Compound	Symmetry	Case	measured	Method	Remark	Computed electronic band gap [eV]
SnTiZr	P-62m	-	-	BLYP	-	0.00
alpha-zirconium diiodide	P2₁/m	-	band gap = 0.1 eV (α (β-MoTe2 type), approximate, electrical)	HSE06+D3	-	0.68
BaAgSb	I41md	-	-	DFT-HSE06	-	0.70
Ni₂YbP₂	I4/mmm	(100) facet, 5.8 Å slab	-	r2SCAN+rVV10	-	0.00
SnAu₂Lu₂	P4₂/mnm	(101) facet, 10.5 Å slab	-	DFT-HSE06	-	0.00
Mn₅Nb₄Zr	P4/mmm	-	-	DFT-HSE06	-	0.00
Co₃Mn	P-6m2	(11-20) facet, 3.7 Å slab	-	PBEsol+DMFT	-	0.00
BiNO₄	Aem2	-	-	HSE06+D3	-	4.33
MnTl₂SiSe₄	I-42m	(100) facet, 7.9 Å slab	-	HISS	not the ground state	1.52
V (vanadium)	Pm-3n	(001) facet, 11.2 Å slab	bulk V (phase not stated): band gap = 0 eV (metallic, no gap)	DFT (LDA)	-	0.00
Si (silicon)	C2/m	(100) facet, slab thickness 12.0 Å, H-passivated	bulk Si (crystalline, Fd-3m): band gap = 1.1 eV	DFT-HSE06	-	1.60
Ti₄C₃Bi	R-3m	-	-	DFT (LDA)	-	0.00
Hf₂CSn	R3m	(11-20) facet, 6.6 Å slab	-	HSEsol	-	0.00
CoNb₆Ta₂	Immm	-	-	DFT-r2SCAN	-	0.00
Sc₃CF₃	R-3	2D form, layer number N = 1	-	HSE06+D3(BJ)	-	0.00
Sn₂Pd₂La	C2/m	(010) facet, 13.6 Å slab	-	r2SCAN+SOC	-	0.00
IrLaMgGe₂	-	(100)-oriented film, thickness t ≈ 12 Å	-	HISS	-	0.00
In₃Pd₂Mg₂	C2/m	-	-	DFT-HSE06	-	0.00
Ga₂AlRu₁₂	I4/m	-	-	DFT-HSE06	-	0.00
Co₅Fe	Cmmm	-	-	HISS	-	0.00
Pb₃SnPd₈	Pm	-	-	DFT-r2SCAN	-	0.00
RhKCs₂F₆	Fm-3m	-	-	DFT-r2SCAN	-	2.75
Ni2PdSi4	Cm	-	-	LDA (VWN)	-	0.00
WSi2	Cmcm	-	WSi2 (hexagonal, P6222): band gap = 0.4 eV (film, resistivity vs temperature)	DFT-PBEsol	-	0.00